DFT results

α-cristobalite SiO2(101) with 4.9 single Si-OH groups per nm², reaction O-Hf(OMe)3* + H2O → O-Hf(OH)(OMe)2* + MeOH (co-reactant's ligand exchange; following O-H* + Hf(OMe)4 → O-Hf(OMe)3* + MeOH; the grafted Hf is bonded to one O and one OH of the surface), 1.63 nm² surface cell by ωB97M-V//r2SCAN+rVV10 (remark: r2SCAN+rVV10 missed its lab check on barriers) => activation barrier (from the adsorbed state) 0.41 eV, transition-state energy (relative to the separated reactants) -0.48 eV, reverse barrier (from the adsorbed products) 0.33 eV, overall barrier (largest rise from any state to a later one, desorption included) 0.92 eV
Cu2O(100) with 5.6 bridging OH/nm² (model of native copper oxide), reaction Ru(acac)2(CO)2 → Ru(acac)2(CO)* + CO (Ru(acac)2(CO)2 = bis(acetylacetonato)dicarbonylruthenium), 1.43 nm² supercell by optB88-vdW//r2SCAN+rVV10 (remark: r2SCAN+rVV10 missed its lab check on barriers) => activation barrier (from the adsorbed state) 1.54 eV, transition-state energy (relative to the separated reactants) 0.38 eV